Bi1 In1 Sb1 (No. 194) by r²SCAN => volume 29.6 Å³ per atom